Simulation summary

We ran rev-vdW-DF2 on Ge2 In1 Sc1 Se5 [P3m1] and found that its average volume per atom is 24.3 Å3/atom. We ran r2SCAN+D3(BJ)-ATM+SOC on rubidium scandium chloride (Rb2ScCl5) [P4/mmm] and found that its average volume per atom is 31.9 Å3/atom.